{"formula": "OH-terminated m-HfO2(-111) (terminal OH: 2.3 nm⁻², bridging OH: 2.3 nm⁻²)", "case": "Ge atom (bonded to 4 Cl, and to 2 O of the surface) of intact adsorbed GeCl4, θ = 0.76 nm⁻²", "xc": "r2SCAN ΔSCF on r2SCAN+rVV10 geometries", "remark": "not checked against measurements; a 3p hole stands in for the 3d one; at best metastable, as a reacted form is lower", "Ge 3d5/2 BE shift from Ge with 4 bonded Cl neighbors in GeCl4 vapor [eV]": -2.57, "initial-state contribution to the Ge 3d5/2 core-level shift relative to Ge bonded to 4 Cl in gas-phase GeCl4 [eV]": -1.24, "final-state term of ΔBE(Ge 3d5/2) vs. gas-phase GeCl4 (reference Ge bonded to 4 Cl) [eV]": -1.33}